First-principles data

## alpha-quartz SiO2 (P3221), Ge on Si's site next to interstitial K, charge +1, atom: K with 9 O at 2.42 to 3.22 Å, 3 Si at 2.92 to 3.08 Å and 1 Ge at 3.07 Å, part of the defect
HSE06 ΔSCF on r2SCAN geometries results
remark: such values missed their lab check, which had only other elements
core-level K 2p binding-energy shift (relative to interstitial K at charge +1): -0.03 eV